DFT results

Q: What does DFT (PBE) give for HfZr$_2$TiSi$_4$ in No. 6?
A: The electronic DOS in a window of about ±0.4 eV centered on the Fermi energy is 0.347 states/eV per atom, the G$_H$ is 92.90 GPa, the Young's modulus (Voigt–Reuss–Hill average) is 229.4 GPa and the Poisson's ratio (Voigt–Reuss–Hill average) is 0.235.

Q: What does DFT (PBE) give for KIn2Ga2 in I4/mmm?
A: The electronic DOS in a window of about ±0.4 eV centered on the Fermi energy is 0.315 states/eV per atom.

Task: estimate the DFT (PBEsol) result for neutral Ag on the Sn site in Ag$_6$ZnSn in No. 25 (32 atoms per supercell).
Answer: electronic DOS in a window of about ±0.4 eV centered on the Fermi energy 0.293 states/eV per atom

Task: estimate the DFT (PBEsol) result for TiNb$_2$Al$_9$ in No. 12.
Answer: electronic DOS in a window of about ±0.4 eV centered on the Fermi energy 0.270 states/eV per atom

Q: What does r²SCAN+D3(BJ) give for HfZr3C2Si2 in Pm?
A: The electronic DOS in a window of about ±0.4 eV centered on the Fermi energy is 0.273 states/eV per atom.

Q: What does DFT (r2SCAN) give for ordered WSe$_{0.5}$Te$_{1.5}$ in No. 6?
A: The electronic DOS in a window of about ±0.4 eV centered on the Fermi energy is 0.241 states/eV per atom.

Task: estimate the DFT (r2SCAN) result for Pb substituting for Ag (site 5 of 5) in Ag5HgSn2 in Pm (20% Pb).
Answer: electronic DOS in a window of about ±0.4 eV centered on the Fermi energy 0.355 states/eV per atom

Q: What does r²SCAN+rVV10 give for ThGa in No. 62?
A: The electronic DOS in a window of about ±0.4 eV centered on the Fermi energy is 0.805 states/eV per atom.

Q: What does MS2 give for CoNi$_3$Si$_8$ in No. 221?
A: The electronic DOS in a window of about ±0.4 eV centered on the Fermi energy is 0.188 states/eV per atom.

Q: What does SCAN give for Hg at the Au position in PdAu in No. 166 (1 out of 16)?
A: The electronic DOS in a window of about ±0.4 eV centered on the Fermi energy is 0.590 states/eV per atom.

Task: estimate the vdW-DF result for W substituting for Nb in SbNbS4 in P-6m2 (8.33% W).
Answer: electronic DOS in a window of about ±0.4 eV centered on the Fermi energy 0.522 states/eV per atom

Task: estimate the r²SCAN+rVV10 result for a neutral Fe vacancy in Li$_2$Fe$_2$CS in No. 99 (24 atoms per supercell) (remark: doubtful).
Answer: electronic DOS in a window of about ±0.4 eV centered on the Fermi energy 0.340 states/eV per atom, spin polarization near the Fermi level -29.87 %, net spin magnetisation per cell 4.001 μ_B and maximum local spin moment 1.222 μ_B

Task: estimate the DFT (PBE) result for HfPdNi$_2$Ge$_2$ in No. 99.
Answer: electronic DOS in a window of about ±0.4 eV centered on the Fermi energy 0.851 states/eV per atom

Q: What does r²SCAN+rVV10 give for Sr$_2$Pd$_3$Pt in No. 166?
A: The electronic DOS in a window of about ±0.4 eV centered on the Fermi energy is 0.441 states/eV per atom.

Q: What does LAK give for FeCo2Pd5 in Pm?
A: The electronic DOS in a window of about ±0.4 eV centered on the Fermi energy is 0.654 states/eV per atom, the spin polarization near the Fermi level is -64.47 % and the maximum local spin moment is 3.331 μ_B.

Task: estimate the DFT (PBE) result for a neutral Ni-on-Pd antisite in Fe5CoPd2Ni2 in P2/m (30-atom cell).
Answer: electronic DOS in a window of about ±0.4 eV centered on the Fermi energy 0.857 states/eV per atom, spin polarization near the Fermi level -59.45 %, net spin magnetisation per cell 52.71 μ_B and maximum local spin moment 2.872 μ_B

Q: What does vdW-DF2 give for cubic perovskite SrCrO$_3$ in No. 221 (remark: doubtful)?
A: The electronic DOS in a window of about ±0.4 eV centered on the Fermi energy is 0.561 states/eV per atom.

Q: What does optB88-vdW give for W$_2$Ta$_2$S$_3$Te$_3$Se$_2$ in No. 156?
A: The electronic DOS in a window of about ±0.4 eV centered on the Fermi energy is 0.498 states/eV per atom.

Task: estimate the DFT (PBE) result for PdCoSi$_4$ in No. 123.
Answer: electronic DOS in a window of about ±0.4 eV centered on the Fermi energy 0.244 states/eV per atom

Q: What does DFT (PBEsol) give for neutral Mg on the Zn site (site 2 of 2) in Mg$_3$MnZn$_2$O$_6$ in No. 156 (36 atoms per supercell) (remark: not the ground state)?
A: The electronic DOS in a window of about ±0.4 eV centered on the Fermi energy is 0.042 states/eV per atom, the spin polarization near the Fermi level is 62.39 %, the net spin magnetisation per cell is 14.9 μ_B and the maximum local spin moment is 3.824 μ_B.

Q: What does DFT (PBE) give for PtHg$_2$GaPb$_2$ in No. 166?
A: The electronic DOS in a window of about ±0.4 eV centered on the Fermi energy is 0.375 states/eV per atom.

Q: What does DFT (r2SCAN) give for a neutral Ba self-interstitial in ThCr2Si2-type BaRu$_2$As$_2$ (25 atoms per supercell)?
A: The electronic DOS in a window of about ±0.4 eV centered on the Fermi energy is 0.337 states/eV per atom.

Q: What does DFT (LDA) give for IrPdGe in P4/nmm?
A: The electronic DOS in a window of about ±0.4 eV centered on the Fermi energy is 0.687 states/eV per atom.

Q: What does DFT (PBE) give for Ta at the Nb position in C40 NbSi$_2$ in No. 180 (dopant: Ta, 16.7%)?
A: The electronic DOS in a window of about ±0.4 eV centered on the Fermi energy is 0.320 states/eV per atom.